We ran DFT (PBEsol) on orthorhombic YNiGeSi (001) (Cmcm) (4.0 Å film) and found that its theoretical VBM–CBM gap is 0.00 eV.
When tetragonal Cs<sub>2</sub>PdHgCl<sub>6</sub> (100) (I4/mmm) (11.1 Å film) is calculated with HSE03, the theoretical VBM–CBM gap is 2.46 eV.
When D019 MoIr<sub>3</sub> (0001) (8.7 Å film) is calculated with HSE06 hybrid DFT, the theoretical VBM–CBM gap is 0.00 eV.
We ran HSE06 hybrid DFT on TaNb7N12 (Pm) and found that its theoretical VBM–CBM gap is 0.00 eV.
We ran HSE06 hybrid DFT on the (11-20) surface of Ga5N2P2Sb (R3m) (5.5 Å film) and found that its theoretical VBM–CBM gap is 0.67 eV.
We ran r2SCAN meta-GGA on rhombohedral SrZrPI (R3m) and found that its theoretical VBM–CBM gap is 0.00 eV.
We ran HSE06 hybrid DFT on tetragonal LaPdAgSn<sub>2</sub> (P4/nmm) and found that its theoretical VBM–CBM gap is 0.00 eV.
When orthorhombic PdGeS<sub>3</sub> (Cmc2<sub>1</sub>) is calculated with rev-vdW-DF2, the theoretical VBM–CBM gap is 0.54 eV.